HISS gives the (100) surface of NaMg2InSe4 (space group I-42m) (9.4 Å film) an ionization energy of 6.38 eV.
HISS predicts that the (1 0 0) facet of tetragonal strontium cobalt tungstate (11.0 Å thick) (remark: not the ground state; doubtful: this k-mesh is coarse for a metal) has an ionization energy of 6.35 eV.